Ag2Ga2Al7BS16 in C2
functional: HSE06
ΔEf: -0.93 eV atom⁻¹

Y₇RhZr₈N₁₆ in P1̄
functional: PBEsol
ΔEf: -1.76 eV atom⁻¹

Zr15TaO32 in I222
functional: r²SCAN
ΔEf: -3.65 eV atom⁻¹

ZnMnO(PO₄) in C2/c
functional: r2SCAN+U
ΔEf: -2.19 eV atom⁻¹

Na₃AlP₂ in Ibam
functional: r²SCAN
ΔEf: -0.66 eV atom⁻¹

CaPdBi in Pnma
functional: r2SCAN+rVV10
ΔEf: -0.82 eV atom⁻¹

HoRuSi2 in P21/m
functional: r²SCAN
ΔEf: -0.89 eV atom⁻¹

NaHo₉Si₆O₂₆ in P3
functional: r²SCAN
ΔEf: -3.57 eV atom⁻¹

BiAlSe₃ in Cmc2₁
functional: r2SCAN+rVV10
ΔEf: -0.69 eV atom⁻¹

Mo₅Be₂B₄ in Cmmm
functional: r²SCAN
ΔEf: -0.44 eV atom⁻¹

Tb₂Ir₂Ge in C2/c
functional: r²SCAN
ΔEf: -0.97 eV atom⁻¹

ZnAl2Te4 in I-4
functional: HSE06
ΔEf: -0.61 eV atom⁻¹

Y₄AlSe₂ in Cmcm
functional: r²SCAN
ΔEf: -1.28 eV atom⁻¹

La2RhSi in R3m
functional: r2SCAN+rVV10
ΔEf: -0.75 eV atom⁻¹

Sr₂₄Sn₃SiO₃₂ in Pm3̄m
functional: r2SCANh
ΔEf: -2.80 eV atom⁻¹

scheelite-type YCrO₄
functional: r²SCAN
ΔEf: -2.83 eV atom⁻¹